DFT results

According to vdW-DF, monoclinic Ta2Pd4Ag2Hg (space group Cm) (remark: doubtful: it includes the strain energy of another functional's geometry) has a mixing enthalpy with respect to C2/m Ta2Pd4Hg3 and C2/m Ta2Pd4Ag3 of -18.02 meV atom⁻¹.